When the trigonal Mg5 P4 Sr1(11-20) surface (P-3m1) (slab thickness = 4.2 Å) is calculated with hybrid DFT (HSE06), the calculated band gap Eg is 2.05 eV.

When the monoclinic As4 Fe1(001) surface (C2/m) (slab thickness = 9.3 Å) is calculated with hybrid DFT (HSE06), the calculated band gap Eg is 0.00 eV.

We ran hybrid DFT (HSE06) on LaPdGe2Si (I4mm) and found that its calculated band gap Eg is 0.00 eV.

When the (100) surface of Ca2MoO5 (C2) (12.9 Å film) is calculated with hybrid DFT (HSE06), the calculated band gap Eg is 4.19 eV.

We ran DFT (r2SCAN) on Sr4Se3Te (I4/mmm) (remark: doubtful: two programs disagree under PBEsol) and found that its calculated band gap Eg is 2.48 eV.

We ran PBEsol+DMFT on tetragonal Cr1 Fe2 Ni5 (I4/mmm) and found that its calculated band gap Eg is 0.00 eV.

We ran BLYP on a thin (110)-oriented layer of Ag1 Pt1 Sc1 Zn1 (thickness ~9 Å, Au replacing the outermost Ag atoms) and found that its calculated band gap Eg is 0.00 eV.

We ran hybrid DFT (HSE06) on monoclinic GeAs2 (germanium diarsenide) (C2/m) and found that its calculated band gap Eg is 0.00 eV. When GeAs2 (orthorhombic GeAs2 type, Pbam) is measured, the band gap is 1.06 eV.

When the (010) surface of monoclinic Sr2FeNbO6 (strontium iron niobate) (P21/c) (slab thickness = 11.1 Å) is calculated with hybrid DFT (HSE06) (remark: not the ground state), the calculated band gap Eg is 2.82 eV. In experiments on bulk Sr2FeNbO6 (cubic double perovskite, Fm-3m), the band gap is 2.06 eV.

We ran HISS on the monoclinic Nb1 O4 Rh1(010) surface (P2/c) (slab thickness = 11.4 Å) and found that its calculated band gap Eg is 3.25 eV.

We ran GLLB-SC on a sheet of CdI2 (P-3m1) (4 layers) and found that its calculated band gap Eg is 3.70 eV. In the lab, bulk CdI2 (phase not stated) shows a band gap of 3.1 eV (bulk).

When the orthorhombic Ca1 Ga1 Pd1 Sr1(110) surface (Amm2) (slab thickness = 10.7 Å) is calculated with hybrid DFT (HSE06), the calculated band gap Eg is 0.00 eV.